DFT results

Q: What does LAK + Landauer transport give for Si solute at the Σ19(116)[1-10] symmetric tilt GB in bcc W (solute in place of W, solute density per area 1.62 nm⁻²) (remark: the same calculation in r2SCAN missed its lab check on pure metals' clean boundaries; the functionals differ widely on the added resistance; may not be converged)?
A: The excess specific resistance relative to the clean boundary is -0.090 fΩ m², the ASR (area-specific resistance) is 1.48 fΩ m², the R̄ is 53.4 % and the area-normalised Landauer conductance, G/A is 0.3604 ×10¹⁵ S/m².